Within r2SCAN+rVV10, RbBa4Sb3O [I4/mcm] (at 300 K) is found to have an a-axis κ$_{ph}$ within one 100 nm crystallite of 0.81 W/(m·K), a grain-interior phonon thermal conductivity parallel to b at 100 nm grain size of 0.81 W/(m·K) and a lattice thermal conductivity κ$_{L}$ of an individual 100 nm crystallite along the c axis of 0.97 W/(m·K).
Within r2SCAN + SOC, holes in Ga$_{2}$Se$_{2}$S [Cc] is found to have a thermoelectric power at 600 K and a carrier density of 1e+18 cm⁻³ of 686 μV K⁻¹, a thermoelectric power at 600 K and a carrier density of 1e+19 cm⁻³ of 488 μV K⁻¹, a thermoelectric power at 600 K and a carrier density of 1e+20 cm⁻³ of 293 μV K⁻¹ and a thermoelectric power at 600 K and a carrier density of 1e+21 cm⁻³ of 121 μV K⁻¹.